{"compound": "tantalum interstitial in hydrogenated silicon nitride glass (SiN:H), 20 at.% hydrogen", "system": "charge state q = +3, lowest-energy site per supercell, averaged over supercells", "method": "r2SCAN", "remark": "the glass is a bond-switching model", "Ta Bader charge [e]": 2.29, "net spin moment [Bohr magnetons]": 0.5}
{"compound": "Ge(100)-(2×1), with one H on each dimer atom", "system": "Ta atom (in C8H24N4Ta; bonded to 4 N, and to Ge of the surface) of the adsorbed product of the step Ge-H* + Ta(NMe2)5 → Ge-Ta(NMe2)4* + HNMe2, coverage 0.78 per nm²", "method": "r2SCAN on r2SCAN+rVV10 geometries", "remark": "the product may have lower forms", "ground-state Bader charge of Ta [e]": 2.41}
{"compound": "bare Ta(110) slab", "system": "surface Ta atom (bonded to 10 Ta, and to C and O of the adsorbate; level with the adsorbate-free surface's top heavy atom; one of 4 alike) beside the adsorbed product of the step Ru(dmbd)(CO)3 → Ru(dmbd)(CO)2* + CO* (dmbd = 2,3-dimethylbutadiene), surface concentration Γ = 0.81 nm⁻²", "method": "r2SCAN on r2SCAN+rVV10 geometries", "remark": "the product may have lower forms", "ground-state Bader charge of Ta [e]": 0.34, "QTAIM charge of Ta in the presence of the core hole, including the hole's charge [e]": -0.36, "highest minus lowest initial-state Ta 4f7/2 core-level shift (CLS) among like atoms [eV]": 0.07}
{"compound": "clean c-TaN(100) with a distorted structure", "system": "surface Ta atom (bonded to 5 N, and to In of the adsorbate; 0.7 Å below the adsorbate-free surface's top heavy atom) beside reacted InCl3 (split into Cl2In (on Ta) and Cl (on Ta)), surface concentration Γ = 0.65 nm⁻²", "method": "r2SCAN on r2SCAN+rVV10 geometries", "remark": "the thin slab distorts; the surface is metastable, as it has a lower form; other products may be lower", "ground-state Bader charge of Ta [e]": 1.78, "QTAIM charge of Ta in the presence of the core hole, including the hole's charge [e]": 1.26}